DFT results

crystal & system & theory & remark & result \\
\hline
β-Si3N4(0001) with 6.0 OH and 6.0 NH per nm² & reaction O-[C3H9Si]* + MoCl5 → O-MoCl4* + [C3H9Si]Cl at a full inhibitor layer of (dimethylamino)trimethylsilane (bound by SiMe3(NMe2) + H* → SiC3H9* + C2H7N; 2.0 per nm²), 1.50 nm² cell & r2SCAN+rVV10 & not checked against measurements; the separated products may be too high; the slab has a lower form & net reaction energy with reactants and products at infinite separation 0.24 eV \\
gas-phase dissociative electron attachment e⁻ + SnMe(vinyl) → Sn(vinyl)⁻ + CH3 & - & CCSD(T)//ωB97X-D3(BJ) & not checked against measurements & 0 K thermochemical threshold energy 1.30 eV \\
Dy-substituted polar orthorhombic ZrO2 with Dy on 6.25% of cation sites and 1.56% of the O sites vacant to compensate it & no applied stress, random alloy modelled by one Zr30Dy2O63 SQS, single-domain, axis convention: 1 the longest axis, 3 parallel to P on the fluorite-referenced branch & LDA & not checked against measurements & piezoelectric stress coefficient e33 -1.66 C/m2; piezoelectric stress coefficient e31 -0.74 C/m2; piezoelectric stress coefficient e32 -1.64 C/m2; piezoelectric stress coefficient e15 -0.08 C/m2; piezoelectric stress coefficient e24 0.77 C/m2 \\
interstitial hydrogen close to the interface between pseudomorphic Al0.25Ga0.75N and GaN(0001) & 2.5 Å into the Al0.25Ga0.75N from interface 1, the Ga face, (0001), of GaN against Al0.25Ga0.75N, bonded to 1 N at charge +1, bonded to 3 Ga at charge -1 & HSE & one site in one model; this method missed its lab check & isotropic part of the 1H hyperfine tensor at the atom with the largest spin, charge state 0 1183.2 MHz \\